{"compound": "Rb3Co2F7", "space_group": "I4/mmm", "method": "r2SCAN+U", "energy of formation [eV per atom]": -2.73}